1. zinc-blende InP [F-43m, no. 216], Cd_In–V_P pair, charge 0, atom: P with 1 Cd at 2.49 Å and 3 In at 2.54 to 2.55 Å, 2.5 Å from the defect: PBEsol ΔSCF on r2SCAN geometries (remark: such values missed their lab check, which had only other elements; one k-point can split like atoms by about 0.3 eV) ΔBE(P 2p) vs. defect-free bulk -0.19 eV
2. hafnon (HfSiO4), P_Si–Ti_Hf pair, charge +1, atom: P with 4 O at 1.53 to 1.55 Å, part of the defect: r2SCAN ΔSCF (remark: such values missed their lab check, which had only other elements) P 2p BE shift referenced to the phosphorus-on-silicon defect with charge +1 -0.21 eV, initial-state contribution to the P 2p core-level shift relative to substitutional P on the Si site in charge state +1 -0.17 eV, final-state component of the P 2p CLS (vs. P_Si with q = +1) -0.04 eV